Computed values

CoAl(110) on SiC(110) (zinc blende structure) by r²SCAN+rVV10 (remark: this method failed its lab check) → work of separation 3.32 J/m², work of adhesion (at most twice the metal's surface energy) 3.32 J/m², contact angle 76 degrees
YSn3 contact to AlN(0001) by r²SCAN with HSE06 band edges (remark: this method failed its lab check) → electron barrier 2.27 eV, hole barrier 3.34 eV